Computed values

When BiSe2 [C2/m] is calculated with r2SCAN + SOC, the valence spin splitting is 0.00 meV, the valence spin splitting coefficient α is 0.00 eV Å, the conduction spin splitting is 0.00 meV and the conduction spin splitting coefficient α is 0.00 eV Å.